Crystal  Case  Functional  Remark  Result
HCO on chd-precovered Ru(0001) (1.3 chd/nm²)  1.59 nm² cell, chd: 1,3-cyclohexadiene  RPBE//rev-vdW-DF2  the same calculation in rev-vdW-DF2 missed its lab check on clean surfaces; an adsorbed state may be short-lived; the search may have missed a lower arrangement of the layer  formation energy relative to CH₄(g), H₂O(g) and H₂(g) 1.88 eV
(101) twin boundary in MnP-type NiSi with interstitial carbon  solute coverage 0.99 atoms/nm²  PBEsol + Landauer transport  the same calculation in r2SCAN missed its lab check on pure metals' clean boundaries; a lower structure may exist; may not be converged  impurity-induced excess boundary resistance (resistance × area) 0.33 fΩ m²; area-normalized resistance 1.93 fΩ m²; average probability of electron reflection 55.0 %; areal Landauer conductance 0.2846 ×10¹⁵ S/m²